Crystal & Case & Method & Effective number of nearest neighbors of H & Mean bond distance of H to its bonded neighbours [Å] \\
\hline
scandium and hydrogen co-doped monoclinic HfO₂ (P21/c) with cation-site and anion-site dopant fractions of 3.12% and 1.56% respectively & no applied stress, one SQS realization with cell contents Hf₃₁ScO₆₃H & r2SCAN+rVV10 & 2.9 & 2.124 \\